Computed values

Crystal & Symmetry & System & Functional & Remark & Result & measured \\
\hline
tetragonal RuRh$_{2}$Pt & P4mm, tetragonal & (110) surface, 7.6 Å thick layer & TM & - & density of states N(E) averaged over approximately E$_{F}$ ± 0.2 eV 1.540 states/eV per atom & - \\
In2AlNAs2 & I-4m2 & (100) surface, 7.9 Å film & HSEsol & - & E$_{vac}$ − E$_{VBM}$ 5.07 eV & - \\
orthorhombic SiO$_{2}$ & Ibam, orthorhombic & Ga atom occupying a Si lattice site ($\mathrm{Ga_{Si}}$) (site 1 of 2), site fraction 1/18 & HSE06 & - & calculated maximum bandgap in the neighbourhood of the Fermi energy 6.554 eV; calculated HOMO-LUMO energy gap ΔE$_{HL}$ 0.382 eV; total spin moment m$_{s}$ of the cell 1 μ_B; maximum local spin moment 0.179 μ_B & undoped SiO2 (hexagonal, P3121): band gap 8.9 eV (direct) \\
tetragonal AgZnGa & I4mm, tetragonal & In atom occupying a Zn lattice site ($\mathrm{In_{Zn}}$), site fraction 1/9 & r2SCAN & doubtful & energy of substitution 0.38 eV & - \\